First-principles data

| Compound | Space group | Theory | Result |
|---|---|---|---|
| rhombohedral ordered MgTa0.75Nb0.25N2 | #166 | r²SCAN | mean atoms-in-molecules (AIM) basin volume for Mg 4.6 Å3; mean atoms-in-molecules (AIM) basin volume for Ta 10.3 Å3; mean atoms-in-molecules (AIM) basin volume for Nb 10.6 Å3; mean atoms-in-molecules (AIM) basin volume for N 13.3 Å3 |
| monoclinic TiTaNb2C4 | #10 | r²SCAN | mean atoms-in-molecules (AIM) basin volume for Ti 8.0 Å3; mean atoms-in-molecules (AIM) basin volume for Ta 10.6 Å3; mean atoms-in-molecules (AIM) basin volume for Nb 10.8 Å3; mean atoms-in-molecules (AIM) basin volume for C 11.9 Å3 |